compound  symmetry  system  theory  result
Rh6PdCu  C2/m, monoclinic  biaxial ε_∥ = +0.75%, (001) plane  PET-OMat-S (machine-learned potential)  energy relative to the unstrained cell 1.718 meV/atom; mean in-plane stress, positive in tension 2.623 GPa
InN  P42/mnm, tetragonal  ε_biax = -1.5% in the (001) plane, all other strains zero  GFN1-xTB (tight binding)  energy relative to the unstrained cell 3.645 meV/atom; mean in-plane stress, positive in tension -2.212 GPa
PbTaNbV2O11  R3m, rhombohedral  biaxial ε_∥ = -2%, (0001) plane  r²SCAN  energy relative to the unstrained cell 8.215 meV/atom; mean in-plane stress, positive in tension -4.215 GPa
BaB2O4  R3c, rhombohedral  +2% [0001] uniaxial strain, lateral dimensions fixed  PBEsol  energy relative to the unstrained cell 0.838 meV/atom; uniaxial stress, positive in tension 0.956 GPa